r2SCAN run on HgCd2Br6 [P-31m] finished: ε_∞ (r2SCAN) = 4.19
r2SCAN run on KCuS [Pnma] finished: ε_∞ (r2SCAN) = 3.37
r2SCAN run on zirconium titanate (ZrTiO4) [Cmm2] finished: ε_∞ (r2SCAN) = 5.30
r2SCAN run on dicesium tin hexaiodide double perovskite finished: ε_∞ (r2SCAN) = 4.65
r2SCAN run on YbZrO3 [R3c] finished: ε_∞ (r2SCAN) = 8.71
r2SCAN run on RbNaI2 [R-3m] finished: ε_∞ (r2SCAN) = 2.90
r2SCAN run on LuAu2ScO4 [P2/m] finished: ε_∞ (r2SCAN) = 6.01
r2SCAN run on caesium selenocyanate (CsSeCN) [P4/nmm] finished: ε_∞ (r2SCAN) = 2.88
r2SCAN run on BiInO3 [R3c] finished: ε_∞ (r2SCAN) = 5.33
r2SCAN run on Ca2TiO4 [P21/c] finished: ε_∞ (r2SCAN) = 4.57
r2SCAN run on Lu2ZrH2O4 [I4/mmm] finished: ε_∞ (r2SCAN) = 4.82
r2SCAN run on KY2CuS4 [Cmcm] finished: ε_∞ (r2SCAN) = 5.83
r2SCAN run on K2BaSnTe4 [I-42m] finished: ε_∞ (r2SCAN) = 6.03
r2SCAN run on PbBrCl3 [P21/m] finished: ε_∞ (r2SCAN) = 4.61
r2SCAN run on Lu2CBr2 [R-3m] finished: ε_∞ (r2SCAN) = 6.82
r2SCAN run on Tl2SrO2 [R-3m] finished: ε_∞ (r2SCAN) = 6.39
r2SCAN run on orthorhombic perovskite magnesium metagermanate finished: ε_∞ (r2SCAN) = 3.71
r2SCAN run on CsAuTe [Pmma] finished: ε_∞ (r2SCAN) = 5.55
r2SCAN run on SnF3 [R-3] finished: ε_∞ (r2SCAN) = 2.62
r2SCAN run on Ba2WO5 [P4mm] finished: ε_∞ (r2SCAN) = 3.62
r2SCAN run on NaSc(SO4)2 [C2/m] finished: ε_∞ (r2SCAN) = 2.61
r2SCAN run on barium hydride iodide (BaHI) [P4/nmm] finished: ε_∞ (r2SCAN) = 4.15
r2SCAN run on ScCuAsI [P-3m1] finished: ε_∞ (r2SCAN) = 9.84
r2SCAN run on cesium beryllium borate fluoride (CsBe2(BO3)F2) [R32] finished: ε_∞ (r2SCAN) = 2.24